r2SCAN with HSE06 band edges predicts that Sc-site Fe in Sc2SeS2 (Immm) (at the allowed chemical potentials that minimize its formation energy) has a formation energy (EF = Eg/2) of 0.98 eV.